bare Ir(111) slab, surface Ir atom (bonded to 9 Ir, and to Cl of the adsorbate; level with the adsorbate-free surface's top heavy atom; one of 5 alike) beside the adsorbed product of the step MoCl5 → MoCl4* + Cl*, adsorption density 0.98 nm⁻²
functional: PBEsol ΔSCF on r2SCAN+rVV10 geometries
remark: its lab check passed, but had no case like this; the product may have lower forms
core-level Ir 4f7/2 binding energy (from the Fermi level, calibrated to one measured line): 60.49 eV
core-level Ir 4f7/2 binding-energy shift (relative to the substrate's own line): -0.32 eV